Calculated properties

According to r2SCAN, Zr2Mn3Fe (C2) has a total magnetic moment per atom of 0.00 Bohr magnetons per atom. According to r2SCAN, Sr5Zn2Bi (I4/mcm) has a volume of 36.3 Å3/atom. At the r2SCAN shifted to the HSE06 gap level, ordered LiTa0.5Nb0.5OsSi (P-4m2) shows a calculated absorption onset energy minus bandgap of 1.38 eV, a threshold energy for direct absorption of 10 per micrometer of 2.23 eV, an α_direct at λ = 589 nm of 0.00 per μm and an ideal solar conversion efficiency of a 0.5 micron thick PV cell without phonon-assisted absorption of 4.8 %. At the r2SCAN level, Ca2Pd3CuSb4 (P-4m2) shows a real permittivity ε′ at 633 nm of -3.5 and an ε″(633 nm) of 6.4. At the r2SCAN level, CsZnH3 (P21/c) shows a magnitude of the Zn quadrupole coupling constant of 31.2 MHz and a highest Zn NQR frequency of 8.64 MHz. At the HSE06 level, Ba4AlIr2O10 (Cmc21) shows a maximum absolute site-projected moment within Ir spheres of 0.57 μB and a maximum absolute site-projected moment within O spheres of 0.13 μB. According to r2SCAN, CrNi2Cu (P4/mmm) has a largest spin magnetic moment in an atom-centered sphere of 2.46 μB. At the r2SCAN shifted to the HSE06 gap level, tantalum dioxide (P21/c) shows a zero-frequency electronic refractive index of 2.98, an ε_inf of 8.89, a refractive index n (λ = 589 nm) of 3.07, a long-wavelength Δn of 0.372, a 589 nm birefringence of 0.582 and a threshold energy for direct absorption of 1 per micrometer of 1.39 eV.